Calculated properties

Crystal & Space group & Case & Functional & Remark & Result & measured \\
\hline
MoSeTe & P-3m1 & - & RPBE & - & theoretical band gap 0.35 eV & - \\
InAl2As3 & P3m1 & fixed InAl2P3 cell & HSE06@PBE & - & theoretical band gap 1.52 eV & - \\
η2-AlCu & C2/m & +2.4% biaxial strain in the (100) plane & EAM (force field) & - & strain-induced change in total energy 9.870 meV/atom; mean biaxial stress (tension positive) 4.488 GPa & - \\
Mg6WTeO12 & R-3 & - & GGA-PBEsol & - & volume per atom 11.0 A^3/atom & - \\
Zr2TiO6 & P-3m1 & - & GGA-PBE & - & formation energy per atom -3.15 eV per atom & - \\
InSbSeTe2 & - & sheet, +6% biaxial strain in its plane & revPBE & - & theoretical direct band gap 0.942 eV & - \\
Cu6InSn & Pmm2 & - & PET-OMat-S (machine-learned potential) & - & lowest optical phonon frequency at Γ (imaginary shown as negative) -44.37 cm^-1 & - \\
CuPt-ordered GaInSb2 & R3m & - & DFT-LDA & - & theoretical band gap 0.00 eV & Ga0.5In0.5Sb (alloy, F-43m): band gap = 0.43 eV \\
MoReS2Se2 & P-6m2 & - & PBE+D3(BJ) & - & DOS near E_F (about ±0.2 eV) 0.387 states/eV per atom & - \\
MnFeNi2 & Pmm2 & - & SCAN & doubtful: the result may owe much to the strain of another method's geometry & DOS near E_F (about ±0.4 eV) 0.667 states/eV per atom; spin polarization near E_F -30.31 %; maximum local spin moment 3.434 Bohr magnetons & - \\
ordered Ta2In0.5Al0.5C & P-6m2 & - & GGA-PBEsol & - & formation energy per atom -0.51 eV per atom & - \\
Cd2PI & R3m & -0.5% isotropic strain within the (0001) plane & PBE+D3(BJ) & without LO-TO splitting & highest-frequency Γ mode without LO–TO splitting 297 cm^-1 & - \\
ReNiP & F-43m & - & MACE-MPA-0 (machine-learned potential) & - & C11 194.1 GPa; C12 266.3 GPa; C44 -358.6 GPa & - \\
chalcopyrite cadmium tin arsenide & - & - & r²SCAN & - & C44 35.06 GPa; isotropic Poisson ratio (VRH) 0.299; aggregate compressional wave velocity V_P 4.007 km/s; aggregate shear-wave velocity V_S 2.147 km/s; elastic-constant Debye temperature T_D 234.2 K & transverse speed of sound = 2.06 km/s, Debye temperature = 234 K (from lattice thermal conductivity and specific heat near 4 K) \\
Be2SbI & P3m1 & - & PET-OMat-S+D3(BJ) (machine-learned potential) & - & C44 14.52 GPa; isotropic Poisson ratio (VRH) 0.229 & - \\
TaWCN & R3m & -3% uniaxial strain along [0001] & GGA-PBEsol & - & mean transverse normal strain 0.882 % & - \\
MoOSe & P4/nmm & - & r²SCAN & - & DOS near E_F (about ±0.2 eV) 0.566 states/eV per atom; C11 126.2 GPa; C12 127.2 GPa; C13 11.61 GPa; C33 38.93 GPa; C44 3.94 GPa & - \\
AlAsNP & P3m1 & - & rev-vdW-DF2 & - & formation energy per atom -0.42 eV per atom & - \\
AlBP2 & P-6m2 & - & PBE+D4 & - & theoretical band gap 0.00 eV & - \\
α-bismuth ferrite & - & ε_biax = +1.5% in the (0001) plane, all other strains zero & GGA-PBE & - & magnetic moment per atom 0.00 μ_B/atom & BiFeO3 (perovskite): saturation moment per atom = 0.01 μB (in a saturating field, 5 K, weak ferromagnetism of canted antiferromagnet, epitaxial film, SQUID magnetometry) \\
WTi2SiO8 & Pm & fixed WHf2SiO8 cell & r²SCAN & - & DOS near E_F (about ±0.4 eV) 0.445 states/eV per atom & - \\
K2Sn2Se5 & C2/c & - & mBJ+SOC & - & electron band mass 0.35 mₑ & - \\
ordered Ge0.5Si0.5O2 & C222_1 & - & MACE-MPA-0+D3(BJ) (machine-learned potential) & - & formation energy per atom -2.39 eV per atom & - \\
RbMgNiF6 & Imma & - & PBE+U & - & volume per atom 15.1 A^3/atom & - \\